Simulation summary

- Ti2PdNiSi4 (Pm), at 4.5 GPa: AM05 density of states within about 0.2 eV of the Fermi level 0.441 states/eV per atom
- TiNb2MoN4 (#164): rev-vdW-DF2 density of states within about 0.2 eV of the Fermi level 0.403 states/eV per atom
- ZrGa3 (I4/mmm): r2SCAN meta-GGA density of states within about 0.2 eV of the Fermi level 0.258 states/eV per atom, mean Fermi velocity 7.951 10⁵ m/s
- Hf2S3Te (P3m1): r²SCAN+rVV10 density of states within about 0.2 eV of the Fermi level 0.177 states/eV per atom
- NbMoS3 (P21/m), +1.5% shear strain between [001] and [010]: GFN1-xTB (tight binding) density of states within about 0.2 eV of the Fermi level 0.409 states/eV per atom, energy relative to the unstrained cell 0.467 meV/atom, shear stress 0.589 GPa
- RbTl2Bi (#225), biaxially strained by +1.6% in the (001) plane, cell otherwise fixed: DFT (PBE) density of states within about 0.2 eV of the Fermi level 0.169 states/eV per atom, mean Fermi velocity 5.331 10⁵ m/s, energy relative to the unstrained cell 2.214 meV/atom, mean in-plane stress, positive in tension 0.693 GPa
- Ru7Ag3 (#187), using the Ru7Rh3 cell parameters: DFT-LDA density of states within about 0.2 eV of the Fermi level 0.626 states/eV per atom
- B2 MgAu (#221): DFT (PBE) density of states within about 0.2 eV of the Fermi level 0.280 states/eV per atom, mean Fermi velocity 12.98 10⁵ m/s, shear modulus (Hill average) 30.73 GPa, Young's modulus (Hill average) 82.01 GPa, elastic constant C11 102.4 GPa, elastic constant C12 72.54 GPa
- Ti3MoCN3 (#38): DFT (PBEsol) density of states within about 0.2 eV of the Fermi level 0.343 states/eV per atom
- SnPtTe4 (P2/m), -1% biaxial strain in the (010) plane: DFT-LDA (remark: doubtful) density of states within about 0.2 eV of the Fermi level 0.396 states/eV per atom
- L12 Pd3Fe (Pm-3m): DFT-LDA density of states within about 0.2 eV of the Fermi level 1.012 states/eV per atom, mean Fermi velocity 2.528 10⁵ m/s, spin polarisation near the Fermi level -50.60 %, largest spin moment on one atom 3.169 μB [observed: ordered moment = 2.86 μB (for Fe, ordered alloy, neutron diffraction)]
- delta-WN (P-6m2), -1.5% biaxial strain in the (0001) plane: DFT (PBE) density of states within about 0.2 eV of the Fermi level 0.514 states/eV per atom, mean Fermi velocity 7.149 10⁵ m/s, energy relative to the unstrained cell 9.434 meV/atom, mean in-plane stress, positive in tension -9.993 GPa
- TiCrCo2Sb2 (#160): vdW-DF density of states within about 0.2 eV of the Fermi level 0.515 states/eV per atom, spin polarisation near the Fermi level 99.82 %, largest spin moment on one atom 2.455 μB
- CuZr (Cmcm), +3% biaxial strain in the (100) plane: rev-vdW-DF2 density of states within about 0.2 eV of the Fermi level 1.052 states/eV per atom, mean Fermi velocity 2.315 10⁵ m/s, mean in-plane stress, positive in tension 4.414 GPa
- Mn3CuZn4 (#65): WC density of states within about 0.2 eV of the Fermi level 0.673 states/eV per atom, spin polarisation near the Fermi level -48.80 %, largest spin moment on one atom 2.945 μB
- SrPt2As2 (P4/nmm), +1.5% uniaxial strain along [100]: DFT (PBE) (remark: doubtful: the k-mesh, or the interpolation on it, may be too coarse) density of states within about 0.2 eV of the Fermi level 0.608 states/eV per atom
- B1 HfC, (110)-plane biaxial strain: +1.5%: PBE+SOC density of states within about 0.2 eV of the Fermi level 0.140 states/eV per atom
- Ag (#225): DFT (PBE) density of states within about 0.2 eV of the Fermi level 0.262 states/eV per atom, mean Fermi velocity 14.26 10⁵ m/s
- Ga2NAs (R3m): r2SCAN meta-GGA density of states within about 0.2 eV of the Fermi level 0.122 states/eV per atom
- HfCoGa (#189), (10-10)-plane biaxial strain: -4.5%: optB88-vdW density of states within about 0.2 eV of the Fermi level 0.701 states/eV per atom, energy relative to the unstrained cell 57.38 meV/atom, mean in-plane stress, positive in tension -14.48 GPa
- LaFeS3 (#221): DFT (PBEsol) density of states within about 0.2 eV of the Fermi level 0.788 states/eV per atom, spin polarisation near the Fermi level -70.66 %, largest spin moment on one atom 2.215 μB
- Li8S (Immm): DFT (PBEsol) density of states within about 0.2 eV of the Fermi level 0.344 states/eV per atom
- Sc2Sb2Te3 (R-3m), on the lattice of Sc2Bi2Te3: PBE+D3(BJ) density of states within about 0.2 eV of the Fermi level 1.004 states/eV per atom
- CuHfTiBi3 (#25): r2SCAN meta-GGA density of states within about 0.2 eV of the Fermi level 0.656 states/eV per atom
- Ti2CoCu (P4/mmm), -1% biaxial strain in the (100) plane: DFT (PBE) density of states within about 0.2 eV of the Fermi level 1.221 states/eV per atom, spin polarisation near the Fermi level 7.42 %, largest spin moment on one atom 0.777 μB, energy relative to the unstrained cell 1.343 meV/atom, mean in-plane stress, positive in tension -1.376 GPa
- Co2Ni2SiGe3 (Pm): DFT (PBEsol) density of states within about 0.2 eV of the Fermi level 0.370 states/eV per atom
- Y2AuAgSb4 (#115): DFT (PBEsol) density of states within about 0.2 eV of the Fermi level 0.294 states/eV per atom
- Sc3AuN (#221): revTPSS density of states within about 0.2 eV of the Fermi level 1.290 states/eV per atom
- Sn5C3 (#215): DFT (PBEsol) (remark: doubtful) density of states within about 0.2 eV of the Fermi level 0.201 states/eV per atom
- TaNb (#129), (001)-plane biaxial strain: -2%: DFT (PBEsol) density of states within about 0.2 eV of the Fermi level 1.425 states/eV per atom
- Ti2SeS (Pmm2): DFT (PBEsol) (remark: doubtful) density of states within about 0.2 eV of the Fermi level 0.197 states/eV per atom
- simple cubic Ge: WC density of states within about 0.2 eV of the Fermi level 0.483 states/eV per atom, mean Fermi velocity 14.15 10⁵ m/s